First-principles data

With r²SCAN+rVV10, we obtain for NbWCo₄ (F4̄3m, #216) (remark: doubtful: it includes the strain energy of another functional's geometry) an excess enthalpy over a mechanical mixture of Fd3̄m NbCo₂ and Fd3̄m WCo₂ of -40.39 meV/atom.